{"formula": "ordered BaSn₀.₅Ge₁.₅", "sg": "Fmmm", "xc": "DFT (r2SCAN)", "permittivity at 633 nm (ε1)": 1.4, "permittivity at 633 nm (ε2)": 9.6}
{"formula": "Mn₇SnN₂", "sg": "P4/mmm", "xc": "DFT (r2SCAN)", "permittivity at 633 nm (ε1)": 1.9, "permittivity at 633 nm (ε2)": 17}
{"formula": "VFe6Ge", "sg": "P4/mmm", "xc": "DFT (r2SCAN)", "permittivity at 633 nm (ε1)": 1.0, "permittivity at 633 nm (ε2)": 26}
{"formula": "Sr₃CoMn₂O₉", "sg": "C2/m", "xc": "r2SCAN+U", "permittivity at 633 nm (ε1)": 11, "permittivity at 633 nm (ε2)": 7.5}